Computed values

According to RPBE//rev-vdW-DF2, SiHBr* → SiH* + Br* on the Si-terminated NbSi2(10-12) surface (remark: not checked against measurements) has a reaction energy (each species adsorbed separately) of -0.52 eV.
According to DFT (r2SCAN), an O atom (bonded to 2 In and 2 Ga; 2.96 Å from the defect) at an O vacancy holding two H (charge 0; as two H on metals; the missing O was bonded to 2 In and 1 Zn; nearest metals In at 2.0 Å, In at 2.4 Å, Zn at 3.2 Å, Ga at 3.3 Å and Ga at 3.6 Å) in InGaZnO4 with an amorphous structure (remark: not checked against measurements; a learned potential made the glass; with the core hole its sign may differ) has an initial-state O 1s binding-energy shift (relative to its element's mean in the defect-free film) of 0.79 eV and an initial-state O 1s binding-energy shift (relative to the same atom without the defect) of 0.19 eV.
At the hybrid DFT (HSE06) level, a Si dangling bond (backed by three Si) near the interface of Al2O3 on Si(001) (0.9 Å into the Si from interface 1, the upper (001) face of Si against Al2O3, Fermi level at the VBM of Si, against H2 molecules) (remark: one site in one model; not checked against measurements) shows a formation energy from the H-passivated site (charge +1) of 0.84 eV, a formation energy from the H-passivated site (charge 0) of 0.89 eV and a formation energy from the H-passivated site (charge -1) of 1.48 eV.
At the r2SCAN+rVV10 level, monolayer MoS2, after adsorbing 5.7 O per nm² (1.40 nm² cell) (remark: a rebuilt layer, which a real surface needn't reach) shows a mean Bader charge before the modification (surface Mo bonded to 1 O of the added atoms) of 1.33 e, a mean Bader charge after the modification (surface Mo bonded to 1 O of the added atoms) of 1.53 e, a mean length of the intact back bonds to S before the modification (surface Mo bonded to 1 O of the added atoms) of 2.403 Å and a mean length of the intact back bonds to S after the modification (surface Mo bonded to 1 O of the added atoms) of 2.403 Å.